DFT results

Formula; Symmetry; Case; Functional; Theoretical VBM–CBM gap [eV]; experimental value
monoclinic Ga₂AlAsS₃; Cm; -; PBEsol+SOC; 0.7; -
orthorhombic YAgSSe; Cmm2; under uniaxial strain of +1.5% in the [010] direction; r²SCAN; 1.3; -
cubic ordered In₀.₇₅Al₀.₂₅N; P4̄3m; biaxially strained by -1% in the (001) plane; PBEsol; 0.5; -
tetragonal ReAlGe; P4/nmm; with the lattice vectors of ReAlSi; evGW0@r2SCAN; 0.3; -
rock-salt YN; -; under uniaxial strain of -3% in the [001] direction; GW (G₀W₀@HSE06); 0.9; unstrained YN (Fm-3m): band gap 1.5 eV
monoclinic ordered Ge₀.₂Si₀.₈; C2/m; -; evGW0@r2SCAN; 1.0; Ge0.2Si0.8 (alloy, amorphous): optical gap 1.62 eV (film, hydrogenated (a-Si1-xGex:H), glow discharge)
monoclinic HfMnAu₄; C2/m; [010]–[100] shear strain: +3%; HISS; 0.0; -
NbTiZnIn; P4mm; on the lattice of HfTiZnIn; HSE06; 0.0; -
rhombohedral CsRb₂YI₆; R3; -; evGW@r2SCAN; 6.7; -
orthorhombic TaPt₂; Immm; -; optB88-vdW; 0.0; -
monoclinic HgZn₂CdSSe₃; Cm; biaxially strained by +1.5% in the (001) plane; HSE06; 1.3; -
LaCuSnS3; Ama2; -; HSE06; 2.0; -